| crystal | space group | case | theory | remark | net unpaired spin inside the atomic Voronoi polyhedron [electrons] |
|---|---|---|---|---|---|
| zinc-blende gallium(III) phosphide | F-43m | antisite gallium on the phosphorus sublattice, charge 0, spin 1, about C3v symmetry, nucleus: Ga with 3 P at 2.33 to 2.36 Å and 1 Ga at 2.50 Å, 2.5 Å from the atom with the most spin, mean of 3 alike | PBEsol on HSE06 geometries | the ground state is unsure | 0.175 |